Computed values

Within HSE06 ΔSCF on r2SCAN+rVV10 geometries, a surface Hf atom (bonded to 5 O and F, and to Cl of the adsorbate; 3.4 Å below the adsorbate-free surface's top heavy atom) beside intact adsorbed SiCl4 on amorphous HfO2 with a surface fluorine density of 6.7 nm⁻² (coverage 0.84 per nm²) (remark: its lab check passed, but had no case like this; one small patch, and a learned potential made the glass; the surface is metastable, as it has a lower form; its calibration, in a metal, may not carry over; at best metastable, as a reacted form is lower; less sure for a transition metal in a compound) is found to have a core-level Hf 4f7/2 binding energy (from the vacuum level of the adsorbate-free surface, calibrated to one measured line) of 22.62 eV.
Within GGA-PBEsol, Bi at the Mo(110)/α-Al2O3(0001) coincidence interface with Al-terminated α-Al2O3 (one solute atom per 0.77 nm², matched at 11:4 surface cells, rotated by 7.1°, Al2O3 strained by 2.4% and -3.9%) (remark: the same calculation in r2SCAN missed its lab check; an idealized interface, with no sites tried inside the Al2O3; the cell's two interfaces act on each other across the thin layer) is found to have a Rice-Wang change in the work of separation per solute atom (negative if embrittling) (solute on the Mo fracture surface) of -3.11 eV.
Within transition-state theory on HSE06-D3(BJ)//r2SCAN+rVV10 with a ωB97M-V cluster correction, the reaction O-SiH(NMe2)(OH)* + H2O → O-SiH(OH)2* + HNMe2 (co-reactant's ligand exchange; following O-H* + SiH(NMe2)3 → O-SiH(NMe2)2* + HNMe2 and then O-SiH(NMe2)2* + H2O → O-SiH(NMe2)(OH)* + HNMe2; the grafted Si is bonded to one O of the surface) on α-cristobalite SiO2(101) surface with 4.9 single silanol groups/nm² (1.63 nm² cell) (remark: r2SCAN+rVV10 missed its lab check on barriers; a higher saddle may lie on the way) is found to have a log10 of the rate of crossing the barrier in s⁻¹ (from the gas at 1 Torr, per free site, 100 °C) of 0.0, a log10 of the rate of crossing the barrier in s⁻¹ (from the gas at 1 Torr, per free site, 200 °C) of 0.3, a log10 of the rate of crossing the barrier in s⁻¹ (from the gas at 1 Torr, per free site, 300 °C) of 0.5, a log10 of the rate of crossing the barrier in s⁻¹ (from the gas at 1 Torr, per free site, 400 °C) of 0.7, a log10 of the rate constant of crossing the barrier in s⁻¹ (from the adsorbed state, 100 °C) of 0.3 and a log10 of the rate constant of crossing the barrier in s⁻¹ (from the adsorbed state, 200 °C) of 2.8.
2D α-In2Se3-like AlInS2Se with the bottom-to-top atomic sequence S-Al-Se-In-S (the polar form is the one with its fourfold metal below, in a form with sixfold metals and the middle anion off-centre, on its own relaxed lattice) was studied in LDA (remark: not checked against measurements), where its energy relative to the polar form equals -119.25 meV per 5-atom cell.
Within r²SCAN, an O atom (bonded to 4 In; to 3 In without the defect; 2.77 Å from the defect) at an O vacancy holding one H (charge +1; as H on metal; the missing O was bonded to 3 In; nearest metals In at 2.0 Å, In at 2.0 Å, In at 2.2 Å, Zn at 3.3 Å and In at 3.6 Å) in a-In-Zn-O (cation ratio In:Zn = 5:1) (remark: such values missed their lab check; a learned potential made the glass; the sign means little, as η is near 1) is found to have a quadrupole coupling C_Q of ¹⁷O of -2.35 MHz and a field-gradient asymmetry η of 0.99.
a short-circuited Mo(110)/wurtzite Zn0.67Mg0.33O(0001)/Mo(110) capacitor (8 cation planes thick, ordered alloy with zigzag chains of the rarer cation, bcc Mo strained to fit the film, single domain) was studied in r2SCAN+rVV10 (remark: not checked against measurements; the electrode is strained by up to 5.3%; an interface reacted; carriers spilled into the film in r2SCAN+rVV10, so barriers and fields reflect a pinned band edge, not the interface), where its out-of-plane zero-field polarization of the structure in the film's middle (counted from the layered hexagonal structure) equals 84.3 μC/cm² and its electric displacement field in the film's middle equals 85.6 μC/cm².
Within rev-vdW-DF2//r2SCAN+rVV10, the reaction CoCp2 → Co(C5H5)* + C5H5* (dissociative adsorption) on bare W(110) facet (1.13 nm² cell) (remark: r2SCAN+rVV10 missed its lab check on barriers; a higher saddle may lie on the way; its electronic state is in doubt; the saddle covers only a later part of the step) is found to have an activation barrier (from an intermediate) of 0.74 eV and a transition-state energy (relative to the separated reactants) of -2.68 eV.
The reaction HF(g) → HF(surface, split or whole) on hydroxylated α-Al2O3(1-102), with 4.1 terminal OH and 4.1 bridging OH per nm², after adsorbing 4.9 HF per nm² (1.22 nm² cell) was studied in RPBE//r2SCAN+rVV10 (remark: not checked against measurements; the starting surface has a lower form), where its mean reaction energy (from zero up to this coverage) equals -1.50 eV and its mean reaction energy (from 3.3 per nm² up to this coverage) equals -1.11 eV.
Within HISS, gallium interstitial near the heterointerface of an amorphous Al2O3 film on amorphous InGaZn4O7 (0.2 Å into the amorphous Al2O3 from interface 1, bonded to 4 O at charge +3, bonded to 3 O + 2 Zn at charge +1) (remark: one site in one model; includes a wider rearrangement of the stack; the defect moves or rebonds away from this site; not converged with the cell's size; its depth differs with its charge; the same calculation in HSE06 missed its lab check) is found to have an effective correlation energy U (charge +2) of -1.35 eV.
N migration toward the Al/Ru-terminated (110) face of RuAl from just beneath it (1.3 N atoms/nm², from its most stable site up to 2.15 Å deep to that on the surface) was studied in RPBE on rescaled rev-vdW-DF2 geometries (remark: not checked against measurements), where its overall barrier (without zero-point energy) equals 0.14 eV.
Ru60Al15O25 as a non-crystalline solid (melt-quenched) was studied in r2SCAN on PBEsol geometries (remark: its elements have begun to separate, so it may depend on the cell's size; a learned potential made the glass), where its density of states at the Fermi level equals 0.62 states/(eV atom).
The reaction N-H* + N-Si(NH2)3* → (N)2Si(NH2)2* + NH3 (condensation; following N-H* + SiCl4 → N-SiCl3* + HCl and then N-SiCl3* + NH3 → N-SiCl2(NH2)* + HCl and then N-SiCl2(NH2)* + NH3 → N-SiCl(NH2)2* + HCl and then N-SiCl(NH2)2* + NH3 → N-Si(NH2)3* + HCl; the grafted Si is bonded to one NH of the surface) on (0001) surface of β-Si3N4 covered with NH2 (6.0 nm⁻²) and NH (6.0 nm⁻²) (1.50 nm² cell) was studied in transition-state theory on r2SCAN+rVV10 (remark: not checked against measurements; a higher saddle may lie on the way), where its log10 of the rate constant of crossing the barrier in s⁻¹ (100 °C) equals -16.3, its log10 of the rate constant of crossing the barrier in s⁻¹ (200 °C) equals -10.4, its log10 of the rate constant of crossing the barrier in s⁻¹ (300 °C) equals -6.6 and its log10 of the rate constant of crossing the barrier in s⁻¹ (400 °C) equals -3.9.